DFT results

crystal, symmetry, functional, volume per atom [A^3/atom]
Pt5PdGe2Si, Amm2, PET-OMAD-S (machine-learned potential), 15